Rb2CdPuO6 (space group Fm-3m)
functional: r2SCAN meta-GGA
volume-specific absorption cross-section σ_abs/V of a small sphere in H₂O (400–700 nm): 11 μm²/μm³
volume-specific absorption cross-section σ_abs/V of a small sphere in H₂O (700–1350 nm): 7.8 μm²/μm³

Y2IrGe (space group P21/m)
functional: r2SCAN meta-GGA
volume-specific absorption cross-section σ_abs/V of a small sphere in H₂O (400–700 nm): 19 μm²/μm³
volume-specific absorption cross-section σ_abs/V of a small sphere in H₂O (700–1350 nm): 5.8 μm²/μm³

Ga6Sn (space group P4/nbm)
functional: r2SCAN meta-GGA
volume-specific absorption cross-section σ_abs/V of a small sphere in H₂O (400–700 nm): 3.4 μm²/μm³
volume-specific absorption cross-section σ_abs/V of a small sphere in H₂O (700–1350 nm): 1.1 μm²/μm³

PdZn (space group C2/m)
functional: r2SCAN meta-GGA
volume-specific absorption cross-section σ_abs/V of a small sphere in H₂O (400–700 nm): 24 μm²/μm³
volume-specific absorption cross-section σ_abs/V of a small sphere in H₂O (700–1350 nm): 4.8 μm²/μm³

Sr4Bi3 (space group I-43d)
functional: r²SCAN+rVV10
volume-specific absorption cross-section σ_abs/V of a small sphere in H₂O (400–700 nm): 8.4 μm²/μm³
volume-specific absorption cross-section σ_abs/V of a small sphere in H₂O (700–1350 nm): 8.6 μm²/μm³

Y3Ir2PtIn3 (space group P-62m)
functional: r2SCAN meta-GGA
volume-specific absorption cross-section σ_abs/V of a small sphere in H₂O (400–700 nm): 16 μm²/μm³
volume-specific absorption cross-section σ_abs/V of a small sphere in H₂O (700–1350 nm): 5.9 μm²/μm³

MgIr7 (space group Fm-3m)
functional: r2SCAN meta-GGA
volume-specific absorption cross-section σ_abs/V of a small sphere in H₂O (400–700 nm): 8.5 μm²/μm³
volume-specific absorption cross-section σ_abs/V of a small sphere in H₂O (700–1350 nm): 2.0 μm²/μm³

insizwaite (PtBi2)
functional: r²SCAN+rVV10
volume-specific absorption cross-section σ_abs/V of a small sphere in H₂O (400–700 nm): 10 μm²/μm³
volume-specific absorption cross-section σ_abs/V of a small sphere in H₂O (700–1350 nm): 3.0 μm²/μm³

Ag2Ga3 (space group C2/c)
functional: r2SCAN meta-GGA
volume-specific absorption cross-section σ_abs/V of a small sphere in H₂O (400–700 nm): 10 μm²/μm³
volume-specific absorption cross-section σ_abs/V of a small sphere in H₂O (700–1350 nm): 2.6 μm²/μm³

Zr4Ni2Al5 (space group P2/m)
functional: r2SCAN meta-GGA
volume-specific absorption cross-section σ_abs/V of a small sphere in H₂O (400–700 nm): 13 μm²/μm³
volume-specific absorption cross-section σ_abs/V of a small sphere in H₂O (700–1350 nm): 4.9 μm²/μm³

Ti3PdC (space group Imma)
functional: r2SCAN meta-GGA
volume-specific absorption cross-section σ_abs/V of a small sphere in H₂O (400–700 nm): 13 μm²/μm³
volume-specific absorption cross-section σ_abs/V of a small sphere in H₂O (700–1350 nm): 5.4 μm²/μm³

FeCoRhPt (space group I-4m2)
functional: r2SCAN meta-GGA
volume-specific absorption cross-section σ_abs/V of a small sphere in H₂O (400–700 nm): 10 μm²/μm³
volume-specific absorption cross-section σ_abs/V of a small sphere in H₂O (700–1350 nm): 4.4 μm²/μm³